Simulation summary

SrIrBN (P4/nmm); r2SCAN+SOC (remark: doubtful: it includes the strain energy of another functional's geometry); E_form: -0.88 eV per atom
UAsTe (P4/nmm), Se substituting for Te, 1 in 8; r2SCAN meta-GGA (remark: doubtful: it includes the strain energy of another functional's geometry); ΔE_sub: -0.83 eV
CdZn4Se2Te3 (Cm), antimony atom occupying a tellurium lattice site (Sb_Te) (next to 3 Cd and 1 Zn), on 1 of 9 sublattice sites; HSE06 hybrid DFT; calculated width of the largest electronic gap close to EF: 0.519 eV; calculated energy gap between occupied and unoccupied states: 0.000 eV
MgPb2S2Se (P-3m1), (10-10) surface, film thickness 14.0 Å; r2SCAN meta-GGA; electron affinity: 3.92 eV
GdOs2Si2 (I4/mmm), (100) surface, film thickness 6.2 Å; GGA-PBEsol; mean NN distance: 2.510 Å; film thickness t from the outermost nuclear positions: 4.229 Å; minimum distance between any two atoms: 2.321 Å
Ba3In2Ge2 (Immm); r2SCAN meta-GGA; unit cell dimension a: 4.519 Å; lattice parameter b: 5.171 Å; lattice constant c: 20.77 Å; ρ: 5.386 g cm⁻³; mean NN distance: 3.110 Å; minimum distance between any two atoms: 2.742 Å
Rb2NaAs (P63/mmc); r2SCAN meta-GGA; E_form: -0.47 eV per atom
ScPdNi4 (F-43m), neutral Sc vacancy, 24-atom cell; HISS; D(E) averaged from about 0.4 eV below to about 0.4 eV above EF: 0.642 states/eV per atom
Pt5GaBi (P4/mmm), silver atom occupying a bismuth lattice site (Ag_Bi), on 1 of 4 sublattice sites; r2SCAN+SOC; D(E) averaged from about 0.4 eV below to about 0.4 eV above EF: 0.514 states/eV per atom
KLaTi2O6 (Imm2), neutral lanthanum vacancy (V_La), 40 atoms/cell; r2SCAN+rVV10; cell spin magnetic moment: 3 Bohr magnetons; highest spin moment of any atom: 0.209 Bohr magnetons
HfPtCuIn (F-43m), (110) surface, film thickness 6.8 Å; GGA-PBEsol (remark: doubtful); D(E) averaged from about 0.2 eV below to about 0.2 eV above EF: 0.673 states/eV per atom
Ti3GaAl2 (C2/m), (100) surface, film thickness 16.9 Å; r2SCAN meta-GGA; work function: 3.99 eV
MgSc2B6 (P6/mmm), (10-10) surface, film thickness 14.0 Å; HSEsol (remark: doubtful); work function: 3.84 eV
Ti5Nb2C6N (P1), neutral titanium vacancy (V_Ti) (site 5 of 5), 28 atoms/cell; r2SCAN meta-GGA; D(E) averaged from about 0.4 eV below to about 0.4 eV above EF: 0.224 states/eV per atom
V3PO7 (R3m), (11-20) surface, 4.0 Å film; HSE06 hybrid DFT; γ_surf: 1.68 J m⁻²
ordered Ta1.5Nb0.5Mo (P4/mmm), (110) surface, film thickness 6.8 Å; GGA-PBEsol (remark: doubtful); D(E) averaged from about 0.2 eV below to about 0.2 eV above EF: 1.012 states/eV per atom